Computed values

Compound  Symmetry  Functional  V/N [Å³/atom]
Pb2Au4As2PSb  No. 8  DFT (PBE)  26
ScSnSbS4  No. 22  DFT (PBEsol)  23
PbSnSi4C5Ge  No. 8  DFT-LDA  13
SnNbSe2Te2  No. 10  PBE+D3(BJ)  26